Calculated properties

amorphous In-Ga-Zn-O (In:Ga:Zn = 1:2:1), O atom (neighbours Ga at 1.85 Å (which has 4 O), In at 2.01 Å (5 O), In at 2.09 Å (5 O)), defect-free, melt-quenched sample 5
functional: HSE06 ΔSCF on r2SCAN geometries
remark: not checked against measurements; a learned potential made the glass
O 1s core-level shift (CLS) from the mean O binding energy in the pristine film: -0.63 eV

Al2O3 on GaN(0001), O atom (bonded to 1 H at 0.99 Å and 2 Al at 1.86 to 1.87 Å; bonded to the added H; 1.3 Å into the amorphous Al2O3 from the interface at the N face (000-1) of GaN) at interstitial H (charge +1; 2.1 Å into the amorphous Al2O3 from the interface at the N face (000-1) of GaN) in a stack
functional: PBEsol ΔSCF on HSE06 geometries
remark: atoms' shifts narrowly missed their lab check; one small model of the interface; the glass has partly ordered; includes a wider rearrangement of the stack
O 1s binding energy shift relative to the average inside the defect-free amorphous Al2O3: 1.81 eV
initial-state contribution to the O 1s core-level shift relative to the mean line position inside defect-free amorphous Al2O3: 1.80 eV
O 1s final-state shift, referenced to the mean peak position in the interior of the pristine amorphous Al2O3: 0.01 eV

hydroxylated hexagonal La2O3(0001) surface at a coverage of 10.0 OH nm⁻², O atom (in CH4AlO; bonded to H and Al, and to La of the surface; accepting 2 H bonds from O) of the adsorbed product of the step O-AlMe2* + H2O → O-AlMe(OH)* + CH4 (earlier: AlMe3 monomer binds at O-H and loses Me as CH4), coverage 0.83 × 10¹⁴ cm⁻²
functional: HSE06 ΔSCF on r2SCAN+rVV10 geometries
remark: not checked against measurements; one of several forms of this termination; the surface is metastable, as it has a lower form; the product may have lower forms; a little less sure, as it converged slowly
O 1s BE shift from O with 2 bonded H neighbors in H2O vapor: -4.03 eV

Mo(110)–amorphous Al2O3–Mo(110) junction with O added at an areal density of 6.2 nm⁻², O atom (bonded to 3 Al at 1.74 to 1.93 Å; 2.8 Å from the defect's centre; 3.1 Å into the amorphous Al2O3 from the electrode's outer plane) at H on O's site (1.0 Å outside the electrode's outer plane) in a stack
functional: PBEsol ΔSCF on r2SCAN geometries
remark: atoms' shifts narrowly missed their lab check; one small model of the interface; the stack has a lower, rebuilt form; the shift's zero is unsure by a few tenths of an eV
O 1s core-level shift relative to the mean binding energy 3 to 5.5 Å from the metal in defect-free amorphous Al2O3: -0.53 eV
O 1s initial-state BE shift relative to the average for atoms between 3 and 5.5 Å from the metal in pristine amorphous Al2O3: -0.20 eV
final-state (screening) contribution to the O 1s binding-energy shift with respect to the mean peak position 3–5.5 Å from the metal in amorphous Al2O3 without the defect: -0.33 eV